a learned potential, Reuss's bound at 300 K, on a structure that the potential relaxed and DFT didn't predicts that HoPd7Ge2 (No. 139) has a MLFF Reuss bound on the bulk modulus at room temperature of 148.6 GPa.

PET-OMAD, Reuss's bound at 300 K (on a structure that the potential relaxed and DFT didn't) gives Nb<sub>4</sub>SnB<sub>2</sub>S (P-6m2, #187) a MLFF Reuss bound on the bulk modulus at room temperature of 151 GPa.

PET-OMat, Reuss's bound at 300 K, on a structure that the potential relaxed and DFT didn't predicts that LaCuSi (P6<sub>3</sub>/mmc, #194) has a MLFF Reuss bound on the bulk modulus at room temperature of 83.1 GPa.

PET-OMat, Reuss's bound at 300 K (on a structure that the potential relaxed and DFT didn't) predicts that Co<sub>2</sub>CrO<sub>6</sub> (C2/m, #12) has a MLFF Reuss bound on the bulk modulus at room temperature of 144 GPa.

a learned potential, Reuss's bound at 300 K, on a structure that the potential relaxed and DFT didn't gives BeB2C2 (Pmc21) a MLFF Reuss bound on the bulk modulus at room temperature of 143.8 GPa.

a learned potential, Reuss's bound at 300 K, on a structure that the potential relaxed and DFT didn't predicts that Zr<sub>5</sub>Si<sub>3</sub>N (P6<sub>3</sub>/mcm, #193) has a MLFF Reuss bound on the bulk modulus at room temperature of 157.7 GPa.

a learned potential, Reuss's bound at 300 K, on a structure that the potential relaxed and DFT didn't gives MgCu<sub>4</sub>P<sub>2</sub> (P4<sub>2</sub>/mnm, #136) a MLFF Reuss bound on the bulk modulus at room temperature of 97.5 GPa.

a learned potential, Reuss's bound at 300 K, on a structure that the potential relaxed and DFT didn't gives CuAl<sub>2</sub>SiP<sub>4</sub> (I-42m, #121) a MLFF Reuss bound on the bulk modulus at room temperature of 96.2 GPa.

PET-OMat, Reuss's bound at 300 K, on a structure that the potential relaxed and DFT didn't gives Pa<sub>7</sub>As (Fm-3m, #225) a MLFF Reuss bound on the bulk modulus at room temperature of 95.1 GPa.

a learned potential, Reuss's bound at 300 K, on a structure that the potential relaxed and DFT didn't gives NaFeB<sub>4</sub> (Pbam, #55) a MLFF Reuss bound on the bulk modulus at room temperature of 152 GPa.

a learned potential, Reuss's bound at 300 K, on a structure that the potential relaxed and DFT didn't predicts that La4Sn3 (I-43d) has a MLFF Reuss bound on the bulk modulus at room temperature of 53.2 GPa.

PET-OMAD, Reuss's bound at 300 K (on a structure that the potential relaxed and DFT didn't) gives LiZn<sub>3</sub> (Cmcm, #63) a MLFF Reuss bound on the bulk modulus at room temperature of 62 GPa.

a learned potential, Reuss's bound at 300 K, on a structure that the potential relaxed and DFT didn't predicts that LaRh5Pd2In9 (Amm2) has a MLFF Reuss bound on the bulk modulus at room temperature of 104 GPa.

PET-MAD, Reuss's bound at 300 K (on a structure that the potential relaxed and DFT didn't) predicts that Ca<sub>2</sub>LaAlO<sub>5</sub> (P4mm, #99) has a MLFF Reuss bound on the bulk modulus at room temperature of 133 GPa.

PET-OMAD, Reuss's bound at 300 K (on a structure that the potential relaxed and DFT didn't) predicts that Hf<sub>2</sub>Si (I4/mcm, #140) has a MLFF Reuss bound on the bulk modulus at room temperature of 121 GPa.

a learned potential, Reuss's bound at 300 K, on a structure that the potential relaxed and DFT didn't predicts that Ca<sub>4</sub>Rh<sub>7</sub>P<sub>6</sub> (Im-3m, #229) has a MLFF Reuss bound on the bulk modulus at room temperature of 129.2 GPa.

a learned potential, Reuss's bound at 300 K, on a structure that the potential relaxed and DFT didn't predicts that Ni<sub>3</sub>InAs (P-6m2, #187) has a MLFF Reuss bound on the bulk modulus at room temperature of 133.8 GPa.

PET-OMAD, Reuss's bound at 300 K (on a structure that the potential relaxed and DFT didn't) gives Nb3SnB4 (P-6m2) a MLFF Reuss bound on the bulk modulus at room temperature of 179 GPa.

a learned potential, Reuss's bound at 300 K, on a structure that the potential relaxed and DFT didn't gives MnZnB<sub>4</sub> (Pbam, #55) a MLFF Reuss bound on the bulk modulus at room temperature of 168.7 GPa.

PET-OMAD, Reuss's bound at 300 K, on a structure that the potential relaxed and DFT didn't gives Hf3AlN (Cmcm) a MLFF Reuss bound on the bulk modulus at room temperature of 133 GPa. Measurements on Hf3AlN (phase not stated) find a bulk modulus of 149 GPa (ceramic).

a learned potential, Reuss's bound at 300 K, on a structure that the potential relaxed and DFT didn't gives LuZn12 (I4/mmm) a MLFF Reuss bound on the bulk modulus at room temperature of 78.9 GPa.

PET-OMAD, Reuss's bound at 300 K (on a structure that the potential relaxed and DFT didn't) predicts that ZrGeSb (P4/nmm, #129) has a MLFF Reuss bound on the bulk modulus at room temperature of 96 GPa.

a learned potential, Reuss's bound at 300 K, on a structure that the potential relaxed and DFT didn't gives YRhB<sub>4</sub> (Cmmm, #65) a MLFF Reuss bound on the bulk modulus at room temperature of 211.3 GPa.

a learned potential, Reuss's bound at 300 K, on a structure that the potential relaxed and DFT didn't predicts that LiCuSe (F-43m, #216) has a MLFF Reuss bound on the bulk modulus at room temperature of 55.4 GPa.